DFT results

1. amorphous oxide with a metal composition of In:Ga:Zn = 1:1:2, O atom (bonded to 1 In, 1 Ga and 2 Zn at 1.88 to 2.31 Å), defect-free, melt-quenched sample 5: LAK on r2SCAN geometries (remark: such values missed their lab check; a learned potential made the glass; the sign means little, as η is near 1) quadrupole coupling C_Q of ¹⁷O -3.19 MHz
2. free-standing (001) slab of monoclinic (P21/c) ZrO₂ with 6 cation layers, 2 O replaced by 2 F apiece on each surface per 27 Å² cell: r2SCAN+rVV10 (remark: not checked against measurements) surface energy (mean of both faces, relative to the crystal and free HF and H2O at 0 K) -1.0 J/m2, energy relative to the bulk monoclinic (P21/c) phase and free HF and H2O at 0 K -271.3 meV per cation, energy change from the bare film (per O replaced by 2 F, taking up HF and giving off H2O, negative if favorable) -2.343 eV, magnitude of the difference between its faces' vacuum levels 0.00 eV, change in ionisation energy from the bare film (from the bulk band edge, mean of both faces) 1.71 eV
3. interstitial C near the interface of SiO2 on 4H-SiC(1-100), 0.1 Å into the amorphous SiO2 from interface 1, bonded to 1 C + 1 O + 1 Si at charge +2, bonded to 1 C + 3 Si at charge -2, Fermi level at the VBM of 4H-SiC, against graphite: HSE06 (remark: one site in one model; not checked against measurements) formation energy (charge +2) 1.57 eV, formation energy (charge +1) 2.59 eV, formation energy (charge -1) 6.31 eV, formation energy (charge -2) 9.74 eV
4. a free-standing (001) film of 6 cation layers cut from polar orthorhombic (Pca21) Hf0.5Zr0.5O2, polar axis c, Hf and Zr in alternate planes, with 1 × (O replaced by NH) on each face per 26 Å² cell, faces named by its polarization as cut: r2SCAN+rVV10 (remark: not checked against measurements; the film left that phase as it relaxed, and what it became depends on the search; sensitive to the arrangement of H) vacuum level at the polarization's positive face minus that at its negative face 0.32 eV
5. Ga–O bond cleavage in Ga(OH)₂(H₂O)-OGa(OH)₂(H₂O) (a cluster model of Ga₂O₃) by NH₃ in aqueous solution, 3 extra explicit H2O, [etchant] = 1 M, incoming ligand coordinates to the metal first: B3LYP-D4/C-PCM (remark: this method missed its lab check; the metal has fewer neighbors than in many solids, so may react far more easily than its film; the metal may hold too few waters; ωB97M-V's barriers on metals are below measured ones; forms with a further bridge, which can be much lower, were left out) Gibbs energy rise at 25 °C (between the two points that set ωB97M-V's barrier) 46.1 kJ/mol
6. clean tungsten (110) surface, reaction Ru(tmm)(CO)3 → C7H5O3Ru* + H* (by C-H scission; Ru(tmm)(CO)3 = tricarbonyl(trimethylenemethane)ruthenium) at a full inhibitor layer of butanethiol (bound by BuSH → C4H9* + S* + ½ H2; 2.7 per nm²), 1.48 nm² supercell, gas pressure 10 Pa: transition-state theory on rev-vdW-DF2//r2SCAN+rVV10 (remark: not checked against measurements; an unconfirmed saddle; the inhibitors move aside, over an unknown barrier; with estimated vibrations) Arrhenius activation energy of the reaction from the adsorbed state (250 °C) 0.85 eV, log10 of the rate constant of the reaction from the adsorbed state in s⁻¹ (250 °C) 2.1, log10 of the reverse rate constant in s⁻¹ (250 °C) 5.9, log10 of the reaction probability per collision (250 °C) -11.6
7. gas-phase reaction PH2(OMe) → PH2 + OMe: PBE0-D3(BJ) (remark: not checked against measurements) bond dissociation enthalpy at 298 K 311.2 kJ/mol, reaction entropy at 298 K and 1 bar 163 J/(mol K)
8. C on Sb's site in free-standing monolayer antimonene (buckled honeycomb): HSE06 (remark: such sites, shapes and spins missed their lab check) net spin moment (charge -1) 0.0 μB, distance from the C atom to its nearest neighbour, Sb (charge -1) 2.12 Å, Bader charge of the C atom (charge -1) -1.41 e